First-principles data

Within RPA+rSE@PBEsol//r2SCAN+rVV10, HfCl₄/GaN(0001) with OH and H₂O on the top-layer Ga atoms in a 3:1 ratio (intact molecule, surface coverage 0.95 nm^-2) (remark: not checked against measurements; the slab has an unscreened polarization field; the surface is metastable, as it has a lower form; a bond of the surface opens) is found to have an energy of adsorption, negative when adsorption is favorable of -2.23 eV.
OH on Si(100)-(2×1) with each dimer atom capped by a single F (intact molecule, surface coverage 0.85 nm^-2) was studied in r2SCAN+rVV10 (remark: not checked against measurements; at best metastable, as a reacted form is lower in r2SCAN+rVV10; a bond of the surface opens), where its energy of adsorption, negative when adsorption is favorable equals -3.07 eV.
atomic F adsorbed on Mo(110) precovered with 16.9 Si per nm² (1.12 nm² cell) was studied in RPBE//rev-vdW-DF2 (remark: the same calculation in rev-vdW-DF2 missed its lab check on clean surfaces), where its Ead (negative = bound) equals -4.81 eV and its adsorption energy penalty vs. the clean surface (positive = weaker binding) equals -0.20 eV.
Within RPA+rSE@PBEsol//r2SCAN+rVV10, HfCl₄/m-HfO₂(1̄11) (clean surface) (intact molecule, surface coverage 0.76 nm^-2) (remark: not checked against measurements; partly dissociated, with a bond stretched by over 18%) is found to have an energy of adsorption, negative when adsorption is favorable of -3.59 eV.
Within RPBE-D3//r2SCAN+rVV10, Mo(C₆H₆)₂ on OH-terminated 4H-SiC(0001), all top-layer Si dangling bonds capped by OH (intact molecule, surface coverage 1.02 nm^-2) (remark: not checked against measurements; the gap nearly closes, so it's sensitive to the cell and method; an idealized termination) is found to have an energy of adsorption, negative when adsorption is favorable of -0.55 eV.
Within RPBE-D3//r2SCAN+rVV10, AlMe2Cl adsorbed on bare Ge(111), with adatoms and rest atoms (2×2) (coverage 0.60 per nm², intact) (remark: the same calculation in r2SCAN+rVV10 missed its lab check; counts from the monomer, though the vapour can be largely dimers) is found to have an energy of adsorption, negative when adsorption is favorable of -0.92 eV.
AlMe2(OiPr) adsorbed on fluorinated monoclinic ZrO2(-111), with 18.0 F per nm² (intact molecule, surface coverage 0.75 nm^-2) was studied in rev-vdW-DF2//r2SCAN+rVV10 (remark: not checked against measurements; counts from the monomer, though the vapour can be largely dimers; the surface is metastable, as it has a lower form; a bond of the surface opens), where its energy of adsorption, negative when adsorption is favorable equals -1.78 eV.
Within vdW-DF2, SiMeCl3 adsorbed on bare Rh(111) (intact molecule, surface coverage 1.01 nm^-2) (remark: the same calculation in r2SCAN+rVV10 missed its lab check; at best metastable, as a reacted form is lower in r2SCAN+rVV10) is found to have an energy of adsorption, negative when adsorption is favorable of -0.47 eV.
Mo(CO)₆ on the hydroxylated (111) surface of cubic bixbyite Y₂O₃, 3.1 bridging OH nm⁻² (intact molecule, surface coverage 0.52 nm^-2) was studied in HSE06-D3//r2SCAN+rVV10 (remark: not checked against measurements; a bond of the surface opens), where its energy of adsorption, negative when adsorption is favorable equals -1.78 eV.
the β-Si₃N₄(0001) surface bearing 6.0 OH and 6.0 NH per nm², with adsorbed F₂ (intact molecule, surface coverage 0.67 nm^-2) was studied in RPBE-D3//r2SCAN+rVV10 (remark: not checked against measurements; the surface is metastable, as it has a lower form; at best metastable, as a reacted form is lower in r2SCAN+rVV10), where its energy of adsorption, negative when adsorption is favorable equals -0.12 eV.
MgCp2 adsorbed on a free monolayer of WSe2 (intact molecule, surface coverage 0.66 nm^-2) was studied in ωB97M-V//r2SCAN+rVV10 (remark: not checked against measurements), where its energy of adsorption, negative when adsorption is favorable equals -0.62 eV.
Within RPBE//rev-vdW-DF2, Al(iPr-amd)Cl₂* on the mixed Al/Co termination of CoAl(110) (iPr-amd: N,N'-diisopropylacetamidinate) (remark: the same calculation in rev-vdW-DF2 missed its lab check; the program warned about an electronic state) is found to have an Ead (negative = bound) of 1.04 eV and a ΔE_form, energy zero set by solid Al and CH₄, NH₃, HCl and H₂ gases of 5.99 eV.
Within HSE06-D3//r2SCAN+rVV10, CF2 adsorbed on bare α-quartz SiO2(0001), closed by siloxane bridges (coverage 0.70 per nm², intact) (remark: not checked against measurements) is found to have an energy of adsorption, negative when adsorption is favorable of -0.16 eV.
CO₂ on Ir(111) with one fcc-hollow O per four surface Ir atoms in a (2×2) arrangement (intact molecule, surface coverage 0.98 nm^-2) was studied in rev-vdW-DF2 (remark: not checked against measurements), where its energy of adsorption, negative when adsorption is favorable equals -0.22 eV.
trimethyl(pyrrolidino)silane adsorbed on bare W(110) (coverage 0.88 per nm², intact) was studied in rev-vdW-DF2 (remark: the same calculation in r2SCAN+rVV10 missed its lab check), where its energy of adsorption, negative when adsorption is favorable equals -1.16 eV.
Within RPBE-D3//r2SCAN+rVV10, WCl5 adsorbed on hydroxylated wurtzite ZnO(10-10), with 3.0 terminal OH, 3.0 bridging OH and 3.0 H2O per nm² (coverage 0.75 per nm², intact) (remark: not checked against measurements; a bond of the surface opens) is found to have an energy of adsorption, negative when adsorption is favorable of -2.65 eV.